RPBE on r²SCAN geometries predicts that Sn(Zr) in cubic ZrC (zirconium(IV) carbide) (space group Fm-3m) (remark: not checked against measurements) has a heat of solution of tin (references: bulk Sn and bulk Zr) of 5.71 eV.

r2SCAN meta-GGA gives an added K atom in a-Hf41Si11N48 (starting positions at the largest voids, after relaxation, mean over sites) (remark: not checked against measurements; a learned potential made the glass) an E_sol (ref. bulk K) of 1.58 eV.

PBEsol on r²SCAN geometries gives Fe(Ti) in tetragonal Ti2CN (space group I4_1/amd) (ordered alloy) (remark: not checked against measurements) a heat of solution of iron (references: bulk Fe and bulk Ti) of 4.19 eV.

optB86b-vdW on r²SCAN geometries gives Y(Ir) in cubic IrAl (space group Pm-3m) (remark: not checked against measurements; may not be converged with the cell's size) a heat of solution of yttrium (references: bulk Y and bulk Ir) of 3.22 eV.

r²SCAN+rVV10 predicts that one Xe atom in a-Si:H with C_H = 10 at.% (simulation cell: H12Si108) (deepest energy well in a single cell, centered 2.55 Å from the closest atom of the undisturbed matrix, with a closest contact of 2.72 Å between Xe and H) (remark: not checked against measurements; a learned potential made the glass) has an incorporation energy E_inc (free-gas reference, negative means bound) of -0.20 eV and a zero-point energy (ZPE) contribution to the energy of solution of 0.01 eV.

RPBE on r²SCAN geometries predicts that Ge on Mo's site in MoC (space group P-6m2) (remark: not checked against measurements) has a heat of solution of germanium (references: bulk Ge and bulk Mo) of 4.95 eV.

r²SCAN on r²SCAN+rVV10 geometries predicts that one N2 molecule in non-crystalline Na2Si2O5 (deepest energy well in a single cell, centered 2.85 Å from the closest atom of the undisturbed matrix, with a closest contact of 2.45 Å between N and Na) (remark: not checked against measurements; a learned potential made the glass) has an incorporation energy E_inc (free-gas reference, negative means bound) of 0.09 eV.

r²SCAN+rVV10 on rescaled r²SCAN geometries gives I trapped at a vacancy of C in TiC (space group Fm-3m) (I next to 6 Ti and 12 C, including the vacancy's formation, I taken from I2 gas, removed C referred to the pure element) (remark: not checked against measurements; the small cell strains the trapped impurity, raising its energy) a solution energy without ZPE correction of 6.43 eV and an energy of solution corrected for zero-point vibrations using r2SCAN frequencies of 6.47 eV.